Relaxed structures from a DFT study of these cases:
- a Si dangling bond (backed by three N) with As in place of the Si near the interface of SiO2 on Si3N4
- a Si dangling bond (backed by three N) near the interface of SiO2 on Si3N4

They can include metastable forms and reference structures, such as a clean host or a free molecule. Learned potentials proposed many of the starting structures, and made any amorphous part.

A periodic cell (AsH10N81O75Si96, charge +1, net moment 1 μB), relaxed in r2SCAN:
263
Lattice="11.3 0 0 0 11.3 0 0.0291 0.0511 25.4063" pbc="T T T"
O 6.298 10.158 0.127
Si 6.867 8.637 0.229
N 1.794 6.482 0.335
Si 3.203 9.745 0.288
O 10.502 10.599 0.31
O 8.992 5.903 0.367
N 10.715 7.875 0.42
Si 9.627 2.271 0.671
O 4.982 5.948 0.793
N 4.18 8.384 0.804
O 11.077 2.966 0.94
N 1.667 9.277 0.865
Si 1.146 2.032 1.047
Si 6.114 4.823 1.073
N 3.765 11.165 1.069
N 8.295 3.112 1.277
Si 3.47 3.845 1.316
Si 5.502 10.933 1.262
Si 10.006 6.626 1.395
N 6.258 1.059 1.603
O 2.548 2.555 1.671
N 5.08 3.534 1.721
N 9.258 0.883 1.819
N 6.622 7.986 1.827
Si 10.613 11.137 1.867
N 11.204 5.521 1.995
Si 1.525 6.144 1.953
Si 7.77 1.61 2.058
N 0.668 0.898 2.212
N 2.718 4.979 2.34
N 7.099 5.3 2.428
Si 5.023 8.44 2.356
Si 1.292 9.2 2.557
Si 5.515 2.179 2.708
Si 8.031 3.909 2.785
N 10.973 9.784 2.848
N 5.194 10.079 2.79
Si 7.392 6.942 2.938
N 9.146 7.116 2.896
H 10.261 9.065 2.931
Si 3.742 11.036 2.854
N 1.472 7.555 3.076
N 7.071 2.561 3.403
Si 10.978 4.621 3.439
H 3.601 6.937 3.481
N 2.374 10.199 3.496
N 4.294 1.282 3.617
N 0.88 3.438 3.748
N 9.488 3.856 3.721
N 4.396 7.521 3.691
Si 0.691 1.709 3.816
Si 2.384 4.259 3.849
H 9.695 1.812 4.053
N 10.457 1.287 4.452
Si 9.649 6.715 4.527
N 11.154 5.995 4.641
N 6.828 7.395 4.588
N 2.412 5.683 4.74
Si 1.326 6.925 4.717
N 1.943 1.151 4.904
N 3.441 3.539 5.009
Si 3.506 1.871 5.07
N 8.426 5.546 5.119
Si 5.245 7.239 5.143
Si 1.869 10.727 5.067
H 7.417 2.449 5.173
Si 9.03 4.008 5.438
N 0.322 10.394 5.663
Si 10.275 0.301 5.774
N 8.065 2.688 5.938
Si 7.786 6.841 5.927
N 9.268 7.765 5.853
Si 3.294 5.002 5.971
N 4.843 5.729 6.055
N 1.835 7.691 6.23
N 3.045 10.109 6.224
N 8.918 10.663 6.274
H 10.852 4.977 6.36
N 10.171 4.28 6.643
N 5.076 8.345 6.574
N 4.186 1.518 6.656
Si 3.321 8.491 6.81
Si 9.309 9.067 6.895
As 4.493 11.018 6.866
N 10.734 0.837 7.308
N 2.273 5.156 7.382
Si 5.793 5.269 7.444
N 7.001 6.551 7.409
Si 0.358 10.628 7.371
Si 7.474 2.47 7.523
N 6.062 3.53 7.625
Si 1.812 6.77 7.76
N 7.716 9.146 7.768
Si 8.001 10.877 7.758
N 6.774 0.82 7.878
Si 6.366 8.122 7.912
N 10.764 9.275 7.952
N 1.636 0.194 8.134
Si 4.687 2.547 8.102
Si 10.247 3.779 8.237
N 0.582 3.14 8.267
N 3.183 7.652 8.325
Si 0.528 1.476 8.411
N 8.914 2.696 8.499
Si 1.95 4.042 8.637
N 4.238 10.806 8.709
N 3.264 3.062 8.869
N 4.914 5.518 8.869
N 0.579 6.937 8.956
N 8.868 11.177 9.2
Si 5.676 0.353 9.259
Si 0.233 8.595 9.312
Si 2.583 10.952 9.43
Si 4.308 6.991 9.47
N 5.627 8.126 9.494
Si 9.401 1.47 9.612
N 10.218 4.832 9.59
H 5.288 4.959 9.629
N 5.108 1.848 9.703
N 1.7 9.525 9.865
N 11.088 1.257 9.975
H 9.349 4.855 10.104
N 1.705 4.808 10.17
Si 0.238 5.716 10.22
N 6.477 10.633 10.311
Si 3.569 2.281 10.425
N 2.421 0.975 10.66
Si 8.059 11.174 10.704
N 10.9 8.682 10.899
Si 5.869 9.129 10.878
N 8.436 1.579 11.004
N 3.857 6.481 11.049
H 8.793 7.047 11.043
Si 0.641 0.853 11.39
Si 2.92 5.005 11.366
Si 1.176 9.201 11.476
N 3.676 3.463 11.71
N 11.158 6.242 11.845
Si 9.966 7.537 11.781
O 7.051 8.736 11.948
N 4.462 9.173 11.922
Si 3.761 7.632 12.336
N 0.957 10.669 12.28
N 8.712 10.751 12.251
N 2.03 7.995 12.4
Si 9.084 1.168 12.52
N 10.787 1.593 12.606
O 2.219 5.395 12.788
O 5.609 4.741 12.927
Si 1.143 6.599 12.948
Si 7.442 9.934 13.028
N 6.092 11.061 13.041
Si 4.54 3.534 13.264
N 9.614 8.159 13.334
Si 4.61 10.249 13.333
H 10.198 8.963 13.546
O 3.264 11.139 13.527
O 5.421 2.239 13.593
O 8.049 1.627 13.704
N 4.653 7.048 13.76
Si 1.705 10.744 13.814
Si 6.013 5.959 13.922
O 7.459 6.751 13.899
Si 6.511 1.139 13.98
Si 0.125 1.89 14.147
O 1.226 3.062 14.172
O 0.831 6.872 14.523
Si 8.416 7.936 14.541
O 0.901 0.55 14.635
O 3.615 3.745 14.62
O 1.536 9.41 14.675
N 7.57 9.438 14.671
N 4.844 9.544 14.908
O 10.275 2.215 15.21
O 6.196 5.152 15.327
Si 4.516 7.913 15.257
Si 2.259 3.282 15.421
O 6.382 0.523 15.489
Si 1.53 8.009 15.471
Si 6.281 10.182 15.657
O 3.049 7.61 15.844
O 9.127 7.763 15.975
O 2.434 1.86 16.237
O 5.646 7.399 16.327
O 1.527 4.351 16.449
Si 6.337 5.964 16.719
Si 10.245 1.999 16.809
O 10.507 5.78 16.823
O 0.806 8.236 16.885
O 8.748 1.555 17.145
Si 9.311 6.779 17.244
O 0.085 0.957 17.258
O 7.832 6.09 17.334
O 6.148 9.946 17.261
Si 1.692 0.892 17.37
Si 0.219 4.662 17.408
O 1.97 10.569 17.474
O 10.592 3.36 17.577
O 5.465 5.139 17.756
Si 1.212 9.254 18.099
O 4.678 2.793 18.364
Si 7.97 1.789 18.535
O 7.274 3.253 18.58
Si 5.827 10.77 18.63
O 6.834 0.7 18.7
O 2.256 1.576 18.73
Si 5.797 3.909 18.736
O 9.677 7.499 18.664
O 11.087 9.71 18.728
O 4.371 0.162 18.761
O 0.612 5.121 18.893
Si 3.823 1.647 19.128
O 2.089 8.399 19.19
Si 9.978 8.845 19.54
O 9.055 1.497 19.691
O 8.556 9.573 19.766
O 6.026 9.842 19.948
O 5.732 4.608 20.186
O 3.836 6.56 20.201
Si 0.74 4.98 20.498
Si 2.507 7.47 20.473
O 3.927 2.117 20.67
O 1.835 3.81 20.724
O 1.317 6.445 20.941
Si 7.372 9.846 20.855
O 10.608 8.747 21.046
Si 4.834 5.611 21.081
Si 8.968 0.998 21.227
O 10.649 4.556 21.281
Si 3.132 3.246 21.507
O 7.668 11.331 21.489
O 10.242 0.074 21.596
O 2.889 8.461 21.71
O 8.949 2.417 22.016
O 3.981 4.551 21.975
O 5.79 6.535 21.978
O 7.278 8.717 22.016
Si 10.837 9.967 22.12
Si 10.033 3.556 22.443
O 1.116 10.273 22.357
O 2.658 2.458 22.813
Si 6.81 7.407 22.867
Si 2.186 9.213 22.943
O 11.271 2.677 22.982
O 8.093 6.495 23.278
O 10.123 9.47 23.483
Si 1.393 2.934 23.662
O 9.325 4.325 23.693
O 1.435 4.618 23.741
O 1.271 8.151 23.775
O 3.667 6.557 23.992
O 3.215 9.835 24.048
Si 8.326 5.366 24.427
N 6.107 7.793 24.388
Si 2.529 5.51 24.558
H 9.54 1.825 24.711
O 1.485 1.88 24.898
O 6.907 4.78 25.014
Si 4.693 7.181 25.119
Si 9.956 9.279 25.07
O 3.35 4.251 25.176
Si 1.068 7.997 25.364
O 8.441 8.896 25.359

A periodic cell (AsH10N81O75Si96, charge +2), relaxed in HSE06:
263
Lattice="11.3 0 0 0 11.3 0 0.0291 0.0511 25.4063" pbc="T T T"
O 6.332 10.142 0.112
Si 6.895 8.62 0.218
N 1.816 6.471 0.329
Si 3.24 9.732 0.27
O 10.525 10.59 0.331
O 9.028 5.901 0.359
N 10.75 7.877 0.437
Si 9.674 2.265 0.687
O 5.01 5.931 0.792
N 4.216 8.376 0.791
N 1.702 9.267 0.849
O 11.115 2.964 0.975
Si 1.186 2.041 1.06
Si 6.15 4.814 1.066
N 3.805 11.149 1.062
Si 5.543 10.913 1.246
N 8.33 3.096 1.278
Si 3.508 3.847 1.313
Si 10.034 6.621 1.391
N 6.3 1.038 1.601
O 2.582 2.563 1.696
N 5.115 3.525 1.715
N 9.308 0.887 1.848
N 6.648 7.966 1.815
Si 1.55 6.138 1.944
Si 10.653 11.134 1.874
N 11.231 5.52 2.004
Si 7.809 1.598 2.056
N 0.71 0.899 2.23
N 2.75 4.983 2.333
Si 5.056 8.424 2.342
N 7.134 5.287 2.424
Si 1.323 9.177 2.525
Si 5.557 2.168 2.684
Si 8.062 3.898 2.777
N 5.237 10.063 2.776
Si 3.794 11.014 2.836
Si 7.419 6.929 2.928
N 9.174 7.109 2.892
H 10.308 9.066 2.926
N 11.023 9.785 2.862
N 1.502 7.545 3.066
N 7.104 2.547 3.397
Si 11.005 4.629 3.446
H 3.655 6.894 3.449
N 2.417 10.169 3.468
N 4.335 1.269 3.603
N 9.515 3.857 3.725
N 4.416 7.515 3.678
Si 0.722 1.721 3.811
N 0.908 3.44 3.757
Si 2.413 4.256 3.83
H 9.735 1.814 4.051
N 10.498 1.312 4.477
Si 9.672 6.717 4.518
N 11.182 6.006 4.65
N 6.847 7.379 4.568
N 2.431 5.667 4.736
Si 1.365 6.923 4.702
N 1.981 1.128 4.914
Si 3.545 1.872 5.014
N 3.471 3.531 4.986
Si 1.869 10.698 4.986
H 7.441 2.455 5.144
N 8.463 5.553 5.125
Si 5.266 7.236 5.131
Si 9.049 4.012 5.429
N 0.349 10.394 5.667
Si 10.303 0.311 5.771
N 9.276 7.785 5.833
N 8.068 2.702 5.926
Si 7.799 6.848 5.907
Si 3.325 4.998 5.957
N 4.87 5.706 6.034
N 1.902 7.707 6.204
N 3.057 10.149 6.205
H 10.868 4.973 6.342
N 8.951 10.696 6.286
N 5.1 8.342 6.528
N 10.2 4.267 6.631
N 4.13 1.588 6.716
Si 3.406 8.495 6.8
Si 9.285 9.077 6.876
As 3.403 0.132 7.316
N 10.826 0.811 7.318
N 2.31 5.171 7.387
Si 5.808 5.301 7.425
N 7.014 6.571 7.391
Si 0.349 10.579 7.363
Si 7.476 2.466 7.501
N 6.081 3.553 7.636
Si 1.843 6.798 7.741
N 7.703 9.166 7.721
Si 7.977 10.889 7.737
N 6.752 0.835 7.841
Si 6.339 8.144 7.846
N 10.76 9.263 7.958
N 1.743 0.196 8.174
Si 4.715 2.64 8.175
Si 10.246 3.792 8.227
N 0.598 3.158 8.28
N 3.181 7.704 8.33
Si 0.529 1.518 8.439
N 8.94 2.674 8.469
Si 1.963 4.08 8.649
N 4.114 10.856 8.823
N 3.242 3.053 8.912
N 4.924 5.535 8.857
N 0.593 6.937 8.944
Si 5.676 0.38 9.196
N 8.856 11.167 9.177
Si 0.192 8.562 9.326
N 5.616 8.159 9.45
Si 4.31 7.014 9.45
Si 9.401 1.446 9.586
N 10.217 4.841 9.578
H 5.356 5.037 9.629
N 5.098 1.855 9.715
Si 2.537 10.926 9.709
N 1.613 9.537 9.917
N 11.106 1.196 9.964
H 9.365 4.829 10.118
N 1.707 4.827 10.175
Si 0.238 5.723 10.217
N 6.446 10.647 10.256
Si 3.563 2.303 10.47
Si 8.031 11.179 10.677
N 2.382 1.005 10.767
Si 5.851 9.143 10.846
N 10.836 8.639 10.899
N 8.439 1.579 10.97
N 3.853 6.499 11.029
H 8.749 6.968 11.077
Si 0.584 0.853 11.446
Si 2.927 5.028 11.365
Si 1.082 9.171 11.522
N 3.668 3.483 11.724
N 11.148 6.224 11.846
Si 9.92 7.484 11.798
O 7.033 8.757 11.909
N 4.435 9.187 11.886
N 8.676 10.765 12.227
Si 3.742 7.642 12.32
N 0.896 10.655 12.295
N 2.001 7.991 12.391
Si 9.046 1.177 12.503
N 10.752 1.606 12.607
O 2.226 5.41 12.783
O 5.575 4.748 12.938
Si 1.13 6.59 12.953
Si 7.416 9.938 13.012
N 6.066 11.065 13.011
Si 4.513 3.545 13.292
N 9.578 8.15 13.327
Si 4.592 10.244 13.319
H 10.174 8.942 13.54
O 3.23 11.108 13.496
O 5.38 2.235 13.585
O 8.003 1.65 13.662
N 4.634 7.068 13.738
Si 1.678 10.734 13.821
Si 5.988 5.971 13.92
O 7.428 6.763 13.88
Si 6.478 1.142 13.959
Si 0.091 1.892 14.162
O 1.171 3.078 14.197
O 0.812 6.871 14.519
Si 8.383 7.936 14.54
O 0.894 0.562 14.616
O 3.572 3.738 14.627
N 7.545 9.443 14.65
O 1.49 9.402 14.667
N 4.83 9.548 14.889
O 10.221 2.159 15.207
Si 4.497 7.92 15.244
O 6.174 5.167 15.318
Si 2.218 3.286 15.441
O 6.367 0.523 15.46
Si 1.508 8.006 15.473
Si 6.263 10.188 15.646
O 3.031 7.617 15.818
O 9.091 7.757 15.967
O 2.396 1.865 16.244
O 5.621 7.401 16.31
O 1.499 4.363 16.457
Si 6.31 5.967 16.717
Si 10.217 1.981 16.814
O 10.48 5.792 16.839
O 0.804 8.236 16.888
O 8.732 1.527 17.167
O 6.13 9.958 17.246
O 0.072 0.961 17.266
O 7.8 6.102 17.332
Si 9.279 6.786 17.25
Si 1.676 0.891 17.388
Si 0.184 4.662 17.412
O 10.555 3.362 17.535
O 1.952 10.57 17.478
O 5.444 5.123 17.738
Si 1.21 9.249 18.108
O 4.668 2.784 18.366
Si 7.953 1.782 18.551
O 7.259 3.244 18.566
Si 5.818 10.764 18.632
O 6.821 0.692 18.709
O 2.254 1.567 18.738
Si 5.786 3.901 18.726
O 9.642 7.511 18.661
O 11.087 9.692 18.74
O 4.364 0.153 18.762
O 0.581 5.083 18.901
Si 3.821 1.636 19.134
O 2.099 8.393 19.181
Si 9.966 8.845 19.547
O 9.029 1.505 19.713
O 8.553 9.584 19.77
O 6.026 9.83 19.941
O 5.737 4.611 20.167
O 3.848 6.561 20.205
Si 0.744 4.965 20.501
Si 2.515 7.463 20.463
O 3.929 2.105 20.672
O 1.846 3.805 20.729
O 1.325 6.435 20.915
Si 7.367 9.843 20.856
Si 4.846 5.605 21.073
O 10.592 8.743 21.053
Si 8.96 0.988 21.243
O 10.665 4.539 21.296
Si 3.144 3.239 21.506
O 7.661 11.321 21.501
O 10.233 0.062 21.604
O 2.888 8.457 21.7
O 8.968 2.4 22.042
O 3.998 4.541 21.963
O 5.81 6.517 21.973
O 7.28 8.704 22.006
Si 10.838 9.961 22.123
O 1.117 10.263 22.352
Si 10.051 3.54 22.454
O 2.675 2.454 22.816
Si 6.83 7.39 22.853
Si 2.194 9.21 22.932
O 11.29 2.671 23.006
O 8.112 6.481 23.27
O 10.147 9.469 23.5
Si 1.417 2.933 23.667
O 9.348 4.314 23.701
O 1.463 4.611 23.748
O 1.291 8.144 23.77
O 3.695 6.544 23.998
O 3.228 9.83 24.036
Si 8.355 5.361 24.421
N 6.138 7.773 24.382
Si 2.558 5.499 24.557
H 9.602 1.807 24.732
O 1.519 1.893 24.915
O 6.944 4.771 25.018
Si 4.727 7.164 25.115
Si 9.982 9.273 25.08
O 3.373 4.239 25.177
Si 1.096 7.986 25.353
O 8.473 8.883 25.379

A periodic cell (AsH10N81O75Si96, charge +1, net moment 1 μB), relaxed in HSE06:
263
Lattice="11.3 0 0 0 11.3 0 0.0291 0.0511 25.4063" pbc="T T T"
O 6.305 10.155 0.134
Si 6.868 8.634 0.237
Si 3.213 9.738 0.293
O 10.498 10.596 0.325
O 9.011 5.901 0.363
N 1.797 6.484 0.35
N 10.721 7.88 0.439
Si 9.639 2.272 0.691
O 4.994 5.938 0.798
N 4.193 8.383 0.809
N 1.678 9.276 0.875
O 11.083 2.971 0.964
Si 1.154 2.046 1.061
Si 6.128 4.816 1.077
N 3.776 11.158 1.075
N 8.3 3.109 1.288
Si 3.48 3.852 1.327
Si 5.51 10.925 1.27
Si 10.011 6.625 1.402
N 6.269 1.05 1.614
O 2.554 2.565 1.69
N 5.089 3.531 1.725
N 9.27 0.89 1.832
N 6.624 7.98 1.832
Si 10.622 11.141 1.875
N 11.209 5.526 2.009
Si 1.528 6.149 1.968
Si 7.778 1.61 2.066
N 0.677 0.901 2.217
N 2.722 4.984 2.347
N 7.109 5.296 2.43
Si 5.03 8.437 2.364
Si 1.299 9.202 2.563
Si 5.524 2.174 2.707
Si 8.036 3.907 2.794
N 5.2 10.077 2.796
Si 7.395 6.936 2.944
N 9.149 7.114 2.897
H 10.274 9.07 2.935
N 10.985 9.789 2.855
Si 3.75 11.033 2.857
N 1.474 7.559 3.086
N 7.077 2.557 3.407
Si 10.981 4.627 3.451
H 3.615 6.927 3.487
N 2.381 10.199 3.502
N 4.303 1.28 3.618
N 9.492 3.858 3.732
N 4.397 7.526 3.698
Si 0.695 1.711 3.816
N 0.88 3.438 3.751
Si 2.382 4.256 3.849
H 9.71 1.839 4.073
N 10.463 1.29 4.454
Si 9.648 6.714 4.525
N 11.156 6 4.649
N 6.828 7.394 4.583
N 2.409 5.678 4.739
Si 1.331 6.924 4.721
N 1.95 1.153 4.9
N 3.44 3.54 5.006
Si 3.507 1.876 5.055
N 8.426 5.551 5.113
Si 1.866 10.732 5.063
H 7.423 2.457 5.168
Si 5.249 7.248 5.152
Si 9.03 4.017 5.444
N 0.325 10.403 5.67
Si 10.278 0.305 5.776
N 9.264 7.769 5.846
N 8.062 2.698 5.937
Si 7.784 6.847 5.919
Si 3.3 5.007 5.967
N 4.845 5.728 6.048
N 1.853 7.69 6.227
N 3.044 10.111 6.232
N 8.921 10.669 6.27
H 10.835 4.998 6.367
N 5.082 8.365 6.559
N 4.182 1.529 6.655
N 10.164 4.294 6.651
Si 3.346 8.476 6.81
Si 9.301 9.071 6.888
As 4.406 11.061 6.911
N 10.728 0.836 7.315
N 2.28 5.157 7.378
Si 5.791 5.279 7.433
N 6.996 6.558 7.396
Si 0.347 10.628 7.377
Si 7.472 2.475 7.519
N 6.063 3.536 7.624
N 7.706 9.151 7.744
Si 7.993 10.878 7.747
Si 1.824 6.772 7.758
N 6.761 0.823 7.866
Si 6.349 8.13 7.881
N 10.757 9.272 7.948
N 1.633 0.196 8.127
Si 4.695 2.565 8.113
Si 10.246 3.781 8.239
N 0.581 3.143 8.265
N 3.187 7.654 8.325
Si 0.527 1.481 8.41
N 8.913 2.696 8.493
Si 1.95 4.048 8.63
N 4.226 10.826 8.716
N 3.26 3.061 8.865
N 4.922 5.519 8.864
N 0.583 6.938 8.946
N 8.861 11.17 9.186
Si 5.683 0.366 9.254
Si 0.231 8.59 9.302
Si 2.559 10.96 9.438
Si 4.315 6.992 9.459
N 5.627 8.133 9.475
Si 9.403 1.458 9.589
N 10.222 4.834 9.589
H 5.314 4.974 9.624
N 5.101 1.853 9.702
N 1.689 9.529 9.856
N 11.086 1.25 9.966
H 9.361 4.85 10.115
N 1.711 4.815 10.159
Si 0.245 5.721 10.21
N 6.473 10.637 10.3
Si 3.558 2.285 10.419
N 2.407 0.981 10.654
Si 8.057 11.173 10.691
N 10.903 8.672 10.89
Si 5.877 9.126 10.861
N 8.441 1.572 10.984
N 3.867 6.477 11.037
H 8.801 7.028 11.035
Si 0.634 0.846 11.381
Si 2.927 5.009 11.353
Si 1.174 9.195 11.464
N 3.669 3.462 11.702
N 11.169 6.242 11.837
Si 9.97 7.527 11.773
O 7.068 8.739 11.92
N 4.479 9.157 11.911
N 8.714 10.754 12.236
Si 3.769 7.624 12.323
N 0.957 10.665 12.264
N 2.041 7.998 12.385
Si 9.084 1.169 12.5
N 10.789 1.586 12.593
O 2.23 5.403 12.774
O 5.595 4.73 12.932
Si 1.154 6.605 12.935
Si 7.451 9.928 13.011
N 6.099 11.05 13.023
Si 4.527 3.523 13.259
N 9.605 8.155 13.319
Si 4.624 10.23 13.316
H 10.192 8.952 13.539
O 3.275 11.113 13.497
O 5.408 2.225 13.575
O 8.038 1.636 13.669
N 4.655 7.043 13.751
Si 1.717 10.737 13.791
Si 6.009 5.951 13.916
O 7.452 6.745 13.884
Si 6.509 1.134 13.954
Si 0.12 1.875 14.138
O 1.18 3.08 14.2
O 0.841 6.882 14.508
Si 8.409 7.927 14.525
O 0.939 0.56 14.607
O 3.593 3.72 14.607
O 1.533 9.413 14.66
N 7.572 9.432 14.653
N 4.855 9.536 14.892
O 10.248 2.132 15.191
Si 4.522 7.909 15.245
O 6.2 5.151 15.319
Si 2.24 3.284 15.426
O 6.392 0.519 15.461
Si 1.538 8.017 15.458
Si 6.287 10.182 15.636
O 3.055 7.619 15.827
O 9.115 7.749 15.959
O 2.416 1.871 16.248
O 5.644 7.39 16.318
O 1.534 4.367 16.452
Si 6.337 5.959 16.712
Si 10.24 1.978 16.795
O 10.511 5.796 16.834
O 0.824 8.246 16.875
O 8.751 1.543 17.164
Si 9.303 6.783 17.24
O 6.149 9.959 17.242
O 0.088 0.958 17.268
O 7.828 6.089 17.329
Si 1.692 0.894 17.381
Si 0.214 4.661 17.396
O 10.582 3.363 17.507
O 1.969 10.573 17.486
O 5.472 5.122 17.743
Si 1.219 9.252 18.1
O 4.684 2.792 18.387
Si 7.974 1.784 18.548
O 7.277 3.245 18.589
Si 5.835 10.768 18.62
O 6.841 0.693 18.703
O 2.267 1.57 18.736
Si 5.805 3.907 18.739
O 9.656 7.509 18.657
O 11.093 9.691 18.733
O 4.383 0.162 18.762
O 0.594 5.074 18.894
Si 3.831 1.64 19.14
O 2.098 8.396 19.186
Si 9.975 8.842 19.544
O 9.049 1.498 19.71
O 8.56 9.574 19.775
O 6.034 9.835 19.934
O 5.747 4.627 20.176
O 3.841 6.566 20.212
Si 0.739 4.965 20.495
Si 2.506 7.467 20.47
O 3.922 2.103 20.682
O 1.84 3.806 20.734
O 1.315 6.436 20.912
Si 7.369 9.843 20.855
Si 4.842 5.613 21.08
O 10.6 8.745 21.052
Si 8.965 0.989 21.241
O 10.654 4.545 21.284
Si 3.137 3.242 21.513
O 7.664 11.324 21.494
O 10.233 0.062 21.612
O 2.869 8.454 21.715
O 8.962 2.405 22.034
O 3.997 4.542 21.961
O 5.793 6.531 21.985
O 7.266 8.713 22.013
Si 10.831 9.958 22.132
Si 10.038 3.553 22.45
O 1.108 10.263 22.367
O 2.664 2.469 22.826
Si 6.81 7.405 22.87
O 11.28 2.691 23.001
Si 2.18 9.207 22.953
O 8.091 6.495 23.283
O 10.127 9.462 23.499
Si 1.402 2.95 23.675
O 9.322 4.329 23.686
O 1.447 4.628 23.754
O 1.272 8.149 23.792
O 3.672 6.556 24.012
O 3.211 9.83 24.055
Si 8.333 5.367 24.43
N 6.113 7.791 24.394
Si 2.536 5.514 24.578
H 9.557 1.833 24.728
O 1.494 1.905 24.914
O 6.921 4.777 25.022
Si 4.705 7.175 25.131
Si 9.957 9.276 25.084
O 3.35 4.252 25.19
Si 1.073 7.998 25.379
O 8.444 8.892 25.373
